reaction CoCp(CO)2* → Co(cyclo[CCHCHCHCH])(CO)2* + H* on Si-terminated CoSi2(111)
functional: rev-vdW-DF2
remark: this method missed its lab check
activation barrier from the adsorbed reactant: 0.79 eV
energy of the transition state relative to the gas-phase reactant: -0.53 eV

amorphous In-Zn-O with In:Zn = 1:3, O atom (neighbours Zn at 1.97 Å (which has 4 O), Zn at 1.98 Å (4 O), In at 2.09 Å (5 O), Zn at 2.37 Å (4 O); 2.52 Å from the defect) at an O vacancy holding one H (charge +1; as H on metal; the missing O was bonded to 1 In and 3 Zn; nearest metals Zn at 1.9 Å, Zn at 2.0 Å, In at 2.3 Å, Zn at 2.4 Å and Zn at 3.1 Å)
functional: r2SCAN
remark: such values missed their lab check; a learned potential made the glass
quadrupole coupling C_Q of ¹⁷O: 3.88 MHz
field-gradient asymmetry η: 0.67